Task: estimate the GGA-PBEsol result for O8 Si2 Ti1 Zr1 in #1 (remark: doubtful: the cell and its end members may not have kept one structure).
Answer: ΔH_mix relative to TiSiO4 (C2) and ZrSiO4 (C2) 15.33 meV atom⁻¹